DFT results

Formula  Space group  Case  Theory  Mean distance to the closest neighbouring atom [Å]  Vertical distance between the top and bottom atoms [Å]  Average layer-to-layer distance [Å]
1T-iron(II) chloride  P-3m1  atomically thin sheet, 2-layer stack  rev-vdW-DF2  2.449  8.703  5.879